We ran HSE06 with spin–orbit coupling on holes in chalcopyrite LiInTe₂ in I4̄2d, no. 122 and found that its Seebeck coefficient S at T = 300 K and doping concentration 1e+18 cm⁻³ is 465 uV/K, its Seebeck coefficient S at T = 300 K and doping concentration 1e+19 cm⁻³ is 278 uV/K, its Seebeck coefficient S at T = 300 K and doping concentration 1e+20 cm⁻³ is 126 uV/K and its Seebeck coefficient S at T = 300 K and doping concentration 1e+21 cm⁻³ is 37 uV/K.
We ran r2SCAN on hexagonal K₂PbO₃ in P6₃/mcm, no. 193 (at 600 K) and found that its κ_ph is 1.9 W/m·K, its isotopically pure lattice thermal conductivity is 1.9 W/m·K, its phonon thermal conductivity for a grain size of 100 nm is 1.6 W/m·K, its phonon thermal diffusivity is 0.76 mm²/s, its volumetric heat capacity at constant volume is 2.47 MJ/(m³ K) and its heat-capacity-weighted phonon–phonon linewidth in per cent of frequency is 6.0.
When monoclinic Ba₅CrN₅ in C2/m, no. 12 (at 300 K) is calculated with r2SCAN+rVV10, the percentage ratio of third-order to harmonic forces under classical thermal sampling is 15, the four-phonon scattering as a percentage of all scattering of heat-carrying phonons is 4 and the percentage of lattice thermal conductivity from wave-like tunnelling is 7.
We ran r2SCAN on CrAu4 in I4/m (at 300 K) (remark: metallic, and in good metals electrons carry most of the heat; the lattice part leaves out scattering by electrons, so may be too high) and found that its κ_e at 300 K (Wiedemann–Franz, PBEsol) is 92 W/m·K, its a-axis lattice thermal conductivity is 1.8 W/m·K, its κ_ph ∥ b is 1.8 W/m·K and its LTC along the c-axis is 1.7 W/m·K.
We ran r2SCAN and r2SCAN+rVV10 on 3R-MoTe₂ in R3m, no. 160 and found that its static dielectric constant is 16.6. Experiment gives MoTe2 (2H, P63/mmc) a static permittivity of 22.3 (in the basal plane, infrared reflectivity).
When holes in monoclinic CsGaHP₃O₁₀ in C2, no. 5 is calculated with r2SCAN with spin–orbit coupling (remark: The holes are so heavy that they may hop rather than move in bands, which the calculation assumes), the Seebeck coefficient S at T = 600 K and doping concentration 1e+18 cm⁻³ is 813 uV/K, the Seebeck coefficient S at T = 600 K and doping concentration 1e+19 cm⁻³ is 614 uV/K, the Seebeck coefficient S at T = 600 K and doping concentration 1e+20 cm⁻³ is 416 uV/K and the Seebeck coefficient S at T = 600 K and doping concentration 1e+21 cm⁻³ is 214 uV/K.
When Zn8Se7S in F-43m is calculated with r2SCAN, the slope of E_g(T) at T = 300 K is -0.41 meV/K, the zero-point motion correction to the bandgap is -86 meV, the total bandgap shift (zero-point + thermal) at 300 K is -170 meV, the thermal shift of the energy gap on going from 0 to 300 K is -84 meV and the mean optical dielectric constant is 6.30.
When n-type carriers in monoclinic BaTeO₄ in P2₁/c, no. 14 is calculated with r2SCAN with spin–orbit coupling, the Seebeck coefficient S at T = 600 K and doping concentration 1e+18 cm⁻³ is -517 uV/K, the Seebeck coefficient S at T = 600 K and doping concentration 1e+19 cm⁻³ is -321 uV/K, the Seebeck coefficient S at T = 600 K and doping concentration 1e+20 cm⁻³ is -142 uV/K and the Seebeck coefficient S at T = 600 K and doping concentration 1e+21 cm⁻³ is -37 uV/K.